Computed values

Compound, Space group, Case, Functional, Volume [Å³ per atom]
Pt2Al3, P-3m1, +1% uniaxial strain along [0001], MEAM (force field), 16.3
AlBN2, P-4m2, -1% (110) biaxial strain, r²SCAN, 8.0